Zr2S2SeTe, sheet, biaxial in-plane strain ε = +6% / PBE / theoretical band gap E_g: 0.70 eV
monoclinic CdMnSe2 (C2/m, monoclinic), (010) biaxial strain, ε = +0.5% / PBEsol / theoretical band gap E_g: 0.15 eV
trigonal LuInGa2O6 (P-3m1, trigonal) / HSE06@PBE / theoretical band gap E_g: 3.68 eV
Ta5Cr3Al2C6 (P3m1) / PBE / theoretical band gap E_g: 0.00 eV
InGa2Al3Sb6 (P31m), -2.4% uniaxial strain along [0001] / PBE / theoretical band gap E_g: 0.24 eV
tetragonal Pb2ZrTiO6 (P4/mmm, tetragonal), at the lattice parameters of Ba2ZrTiO6 / mBJ / theoretical band gap E_g: 2.37 eV
Zr3CN2 (C2/m), C2/m order with 56% unlike pairs / rSCAN / theoretical band gap E_g: 0.00 eV
tetragonal Hg2SSe (P-4m2, tetragonal), (001) biaxial strain, ε = -0.5% / PBE / theoretical band gap E_g: 0.00 eV
tetragonal CaFCl (P4/nmm, tetragonal), (001) biaxial strain, ε = -1.5% / PBEsol0 / theoretical band gap E_g: 7.79 eV
trigonal Hf4Mo2BN (P-3m1, trigonal) / RPBE / theoretical band gap E_g: 0.00 eV
rhombohedral Li2TaNbO6 (R-3, rhombohedral), at 6 GPa / HSE06@PBE / theoretical band gap E_g: 4.93 eV
orthorhombic In4AlP2Sb3 (Imm2, orthorhombic), (001) biaxial strain, ε = -0.5% / PBE0 / theoretical band gap E_g: 1.20 eV
Ti2Ta2NbCo5 (P4/mmm), +1.5% biaxial strain in the (110) plane / PBE / theoretical band gap E_g: 0.00 eV
orthorhombic ZnGeN2 (Pna21, orthorhombic) / HSE06 / theoretical band gap E_g: 3.26 eV; vs observed: band gap 3.3 eV (approximate value)
K3Sb (P63/mmc) / HSE06@PBE / theoretical band gap E_g: 0.90 eV; vs observed: band gap 1.1 eV (α)
trigonal Al3PAsSb (P3m1, trigonal) / PBE0 / theoretical band gap E_g: 1.78 eV